DFT results

| formula | symmetry | system | functional | remark | result |
|---|---|---|---|---|---|
| Ag2ZnSiTe4 | I-42m | Al substituting for Si, 1 in 5 | PBEsol | - | computed highest occupied to lowest unoccupied eigenvalue gap 0.000 eV |
| Ca2SiTe2Se2 | Cmmm | - | PET-OMat-S (machine-learned potential) | - | Debye temperature Θ_D from the average sound velocity 223.3 K |
| La2Zn4GaAl3 | P-4m2 | neutral Ga-on-Zn antisite (site 3 of 3), 30-atom cell, from the pure elements | BLYP | doubtful: it includes the strain energy of another functional's geometry | E_form 0.0 eV |
| D022 NbPd3 | - | Hf-for-Pd substitution (site 1 of 2), substituted fraction x = 1/27 | PBEsol | - | D(E) averaged from about 0.4 eV below to about 0.4 eV above E_F 0.540 states/eV per atom |
| Ba5AgZn4 | P4/mmm | (110) surface, 8.5 Å film | r2SCAN | - | ⟨d_NN⟩ 3.432 Å; distance between the top and bottom atomic planes of the slab 5.811 Å; closest atom–atom distance 3.333 Å |
| Cu2Ti3O8 | C2/m, no. 12 | Nb-for-Ti substitution (site 1 of 2), substituted fraction x = 1/6 | PET-OMat-S+D3(BJ) (machine-learned potential) | not the ground state | substitution energy 1.1 eV |
| ZrCu2Ga | P6_3/mmc, no. 194 | - | PET-OMat-S (machine-learned potential) | - | V/N 15 Å^3/atom |
| TaMoS4 | Pc, no. 7 | - | r²SCAN+D3(BJ) | - | E_f -1.2 eV per atom |
| TiNbCo2Pt2Al2 | C222, no. 21 | - | AM05+SOC | - | D(E) averaged from about 0.4 eV below to about 0.4 eV above E_F 0.717 states/eV per atom; largest atomic spin magnetic moment 0.422 μ_B; largest single-atom μ_orb (magnitude) 0.016 μ_B |
| BaTiNiAs2(100) | I-4m2, no. 119 | 12.0 Å thick film | MS1 | doubtful: it includes the strain energy of another functional's geometry | surface energy σ 1.0 J m⁻² |
| CrAl7 | Fm-3m, no. 225 | neutral Cr-on-Al antisite (next to 12 Al), 32-atom supercell, Al-rich conditions | PBEsol | - | E_form -0.6 eV |
| lanthanum lutetium oxide(11-20) | P3m1, no. 156 | 5.6 Å thick film | SCAN | doubtful: it includes the strain energy of another functional's geometry | surface energy σ 1.3 J m⁻² |
| PbGeTeO6(11-20) | P312, no. 149 | 10.2 Å thick film | r2SCAN | - | electron affinity χ 4.5 eV |
| Cu2Ti3CrS8 | R-3m, no. 166 | Te-for-S substitution (next to 1 Cu and 3 Ti), substituted fraction x = 1/16 | HSE06 | not the ground state; doubtful | spin polarisation near the Fermi level 71.31 %; net spin magnetization integrated over the cell 7.964 μ_B |
| Ni2CuAl(100) | I-4m2, no. 119 | 3.6 Å thick film | optB88-vdW | - | D(E) averaged from about 0.2 eV below to about 0.2 eV above E_F 0.841 states/eV per atom |
| MoAlSb(100) | I4mm, no. 107 | 5.2 Å thick film | PBEsol | - | work function φ 4.4 eV |
| La4Ga2Al | R-3m, no. 166 | - | r2SCAN | - | D(E) averaged from about 0.2 eV below to about 0.2 eV above E_F 1.001 states/eV per atom |
| Sc8Te | P-62m, no. 189 | neutral B interstitial, simulation box of 27 atoms | r2SCAN | - | D(E) averaged from about 0.4 eV below to about 0.4 eV above E_F 1.033 states/eV per atom |
| Sr2Au6Zn3 | R-3c, no. 167 | neutral O interstitial, supercell size: 44 atoms, reference: pure elements | r2SCAN | - | E_form -1.7 eV |
| CrRh2 | P-62m | (10-10) surface, 18.4 Å film | r2SCAN | doubtful | surface energy σ 1.6 J m⁻² |
| CaPdGe(010) | P2_1/c, no. 14 | 11.4 Å thick film | HSE06 | - | work function φ 3.5 eV |
| BaZn | - | slab cut parallel to the (110) plane, around 11 angstroms thick, outermost barium swapped out for calcium | MS-PBEl | - | D(E) averaged from about 0.2 eV below to about 0.2 eV above E_F 0.737 states/eV per atom |
| Ga6Te3SeS2 | Cm | sheet, 1 layer | HSE12s | doubtful | electron affinity χ 3.3 eV |
| Ca2Pt2Sn | C2/m | Ge substituting for Sn, 1 in 6 | HSE06 | - | substitution energy 0.1 eV |